1. tetragonal Mn3Co4Ga in I4/mmm, #139: GAM calculated energy gap 0.0 eV
2. LaYbH2O4 in Pm: HSE06 hybrid DFT (remark: 4f levels left out) calculated energy gap 5.4 eV
3. tetragonal TaCoNi2 in I-4m2, #119, (1 0 0)-oriented surface, 5.4 Å thick: HSE06 hybrid DFT calculated energy gap 0.0 eV
4. monoclinic Ta3NbN4O4 in C2, #5: DFT (PBEsol) calculated energy gap 1.3 eV
5. cubic MgAg2Cu in Fm-3m, #225, (1 1 0)-oriented surface, 4.4 Å thick: HSE06 hybrid DFT calculated energy gap 0.0 eV
6. orthorhombic Ca2YAu2AgIn3 in Amm2, #38, (0 1 0)-oriented surface, 20.3 Å thick: r2SCAN meta-GGA calculated energy gap 0.0 eV
7. cubic Rb2PtH6 in Fm-3m, #225: sX-LDA calculated energy gap 4.3 eV
8. tetragonal La2IrRhB2N2 in P-4m2, #115: rev-vdW-DF2 calculated energy gap 0.0 eV
9. tetragonal Sc5As4Se in I4/m, #87, (1 1 0)-oriented surface, 6.0 Å thick: DFT (PBEsol) calculated energy gap 0.0 eV
10. orthorhombic K2TiF5 in Immm, #71: HSE06 hybrid DFT calculated energy gap 2.8 eV
11. orthorhombic Cu2SnS3 in Fdd2, #43, (0 1 0)-oriented surface, 17.1 Å thick: DFT (PBEsol) calculated energy gap 0.0 eV
12. hexagonal MgZnSSe in P63mc, #186, (10-10)-oriented surface, 6.9 Å thick: r2SCAN meta-GGA calculated energy gap 2.9 eV